Simulation summary

compound, symmetry, system, method, remark, result
Ta2PdSe6, C2/m, "sheet, 2 layers", vdW-DF-cx, -, density of states within about 0.2 eV of the Fermi level 0.136 states/eV per atom
ordered Al₀.₇₅In₀.₂₅Sb, P-43m, -, r2SCAN, -, lattice constant a 6.272 Å; density 4.595 g/cm³; mean distance to the nearest neighbour 2.702 Å; mean distance from Al to its 4 nearest neighbours 2.688 Å
galena (PbS), Fm-3m, "neutral S vacancy, 32-atom cell, S-rich", PBEsol, doubtful: it includes the strain energy of another functional's geometry, defect formation energy 2.29 eV
ordered Sc₀.₅In₀.₅N, P4/mmm, "(110) slab, d_slab = 11.5 Å", PBEsol, -, work function 3.98 eV